Computed values

a mean-field microkinetic model on rev-vdW-DF2 (worse than guessing on published processes) run on two-step thermal ALD of Rh on the Rh(111) substrate (A: Rh(Me-amd)(CO)₂, B: HCHO), doses: 10 Pa for 2 s then 100 Pa for 10 s, with 5 s purges, Me-amd: N,N'-dimethylacetamidinate (remark: this model missed its lab check; the model has no sink for the precursor's carbon, so any that stays limits growth; unlimited, CVD-like growth from an endless supply of gas, with solid C favoured) finished: net Rh growth per cycle at 300 °C = 2.5 atoms/nm², net Rh growth per cycle at 400 °C = 28 atoms/nm²